Simulation summary

r2SCAN molecular dynamics predicts that the recoil ejection of N from the surface of initially bare Cu(111), then modified (added N: 1.5 per nm²) (kick along the outward normal to the N atom, which has 3 N-Cu bonds to the surface and is outermost, 0.66 nm² cell at 0 K, one trajectory after a recoil of 3.786 eV) has a peak restoring force on N of 3.85 eV/Å, an upward shift of the nitrogen atom where the force is largest of 0.44 Å, a polar emission angle as the N comes clear of the surface of 3 degrees, an in-plane kinetic energy of N on leaving the surface of 0.00 eV, a slab kinetic energy as the N atom clears the surface of 0.08 eV and a largest slab-atom displacement at the moment the ejected N comes clear of 0.19 Å.
r2SCAN molecular dynamics predicts that the recoil ejection of N from the surface of bare tetragonal W2N(001), of the β-Mo2N type (8.519 eV N recoil perpendicular to and away from the surface, outermost site, 5 N–W surface bonds, cell area 1.46 nm², 0 K, one run) has a peak restoring force on N of 4.84 eV/Å, an upward shift of the nitrogen atom where the force is largest of 1.51 Å, a polar emission angle as the N comes clear of the surface of 0 degrees, an in-plane kinetic energy of N on leaving the surface of 0.00 eV, a slab kinetic energy as the N atom clears the surface of 0.23 eV and a largest slab-atom displacement at the moment the ejected N comes clear of 0.10 Å.